{"formula": "intermetallic Ni₂Al₃", "sg": "P3̄m1", "case": "free-standing 1.4 nm thick (11-20) film, 7-layer slab", "xc": "r2SCAN meta-GGA", "relaxed interlayer distance between layers 1 and 2 from the top [Å]": 1.974, "relaxed interlayer distance between layers 2 and 3 from the top [Å]": 2.003, "relaxed interlayer distance between layers 3 and 4 from the top [Å]": 2.004}
{"formula": "intermetallic ScAl", "sg": "Pm3̄m", "case": "free-standing 1.19 nm thick (110) film, 5-layer slab", "xc": "r2SCAN meta-GGA", "relaxed interlayer distance between layers 1 and 2 from the top [Å]": 2.414, "relaxed interlayer distance between layers 2 and 3 from the top [Å]": 2.408, "relaxed interlayer distance between layers 3 and 4 from the top [Å]": 2.408}
{"formula": "NiSi (nickel monosilicide)", "sg": "Pnma", "case": "free-standing 1.11 nm thick (001) film, 16 atomic planes, both surfaces ending in Si 0.59 Å above the adjacent Ni plane as cut, ordered Cl overlayer adsorbed on the upper surface at a coverage of 5.9 atoms nm⁻²", "xc": "r2SCAN meta-GGA", "relaxed interlayer distance between layers 1 and 2 from the top [Å]": 0.641, "relaxed interlayer distance between layers 2 and 3 from the top [Å]": 0.598, "relaxed interlayer distance between layers 3 and 4 from the top [Å]": 0.448}
{"formula": "Cu3Al", "sg": "Pmmn", "case": "free-standing 0.45 nm thick (001) film, with the a axis shorter than b, 4 atomic layers, both faces Al/Cu-terminated and cut 0.77 Å above the next Cu layer", "xc": "r2SCAN meta-GGA", "relaxed interlayer distance between layers 1 and 2 from the top [Å]": 0.375, "relaxed interlayer distance between layers 2 and 3 from the top [Å]": 1.823, "relaxed interlayer distance between layers 3 and 4 from the top [Å]": 0.375}
{"formula": "Au (gold)", "sg": "Fm3̄m", "case": "free-standing 1.19 nm thick (111) film, 5 atomic layers thick, top surface covered by an ordered chlorine overlayer at 6.8 atoms nm⁻²", "xc": "r2SCAN meta-GGA", "relaxed interlayer distance between layers 1 and 2 from the top [Å]": 2.360, "relaxed interlayer distance between layers 2 and 3 from the top [Å]": 2.381, "relaxed interlayer distance between layers 3 and 4 from the top [Å]": 2.371}